marcasite-type RuP2 (Pnnm), (1 0 0) slab, 10.2 Å film; PBE+D2; vacuum work function: 4.94 eV
PtHg4 (Im-3m), Ni substituting for Pt, 1 in 5; r2SCAN meta-GGA; average DOS within approximately ±0.4 eV of the Fermi level: 0.196 states/eV per atom
NaLiY2O4 (P21), neutral Li antisite on the Na site (Li_Na), 32-atom cell; DFT (PBEsol); average nearest-neighbor outward relaxation at the defect site: -0.093 Å; maximum displacement of a host atom from its unrelaxed position: 0.104 Å
W2SSe3 (C2/m), two-dimensional (2D) nanosheet, 2 layers; rev-vdW-DF2; conduction band minimum below the vacuum level: 3.80 eV
Mg2Cd3ZnO6 (C2/m); HSEsol; calculated energy band gap: 1.96 eV
LiAgCl2 (R3m); DFT (PBEsol); calculated width of the largest electronic gap close to EF: 2.221 eV; calculated energy separation between the highest filled and lowest empty states: 2.221 eV
Ta2VNbO10 (Amm2); PET-OMat-S (machine-learned potential); atomic volume: 17.0 Å3/atom
In3Ga2AlAs6 (P3m1), Ge at the As position (Ge_As) (site 6 of 6), 1 in 18; r2SCAN meta-GGA (remark: doubtful: it includes the strain energy of another functional's geometry); substitutional energy: 1.72 eV
FeB-type YNi, (0 0 1) slab, 10.8 Å film; DFT (PBEsol); mean nearest-neighbour distance: 2.589 Å; slab thickness between the outermost nuclei: 9.511 Å; smallest interatomic separation: 2.427 Å
Co2Ni2GeSi3 (Pm); PET-OMat-S (machine-learned potential); elastic Debye temperature θD: 466.3 K
CoPd (R-3m), (10-10) slab, 6.1 Å film; DFT (PBEsol); vacuum work function: 4.95 eV
TiSi, (110)-oriented film, about 7 Å thick; DFT (PBE); average DOS within approximately ±0.2 eV of the Fermi level: 0.933 states/eV per atom
IrCoSi2 (P21); DFT (PBEsol); smallest interatomic separation: 2.335 Å
Al8Te2Se3S3 (Cm), two-dimensional (2D) nanosheet, 1 layer; r2SCAN+D3(BJ); mean nearest-neighbour distance: 2.423 Å; thickness between the outermost atoms: 5.234 Å; cell parameter a: 3.762 Å; lattice parameter b: 12.97 Å
MgAl2 (P-3m1), (10-11) slab, 10.1 Å film; DFT (PBEsol); vacuum work function: 3.87 eV
IrSnO4 (Cmmm), (1 0 0) slab, 10.0 Å film; DFT (PBE) (remark: doubtful); net magnetic moment μ: 0.02 μB/atom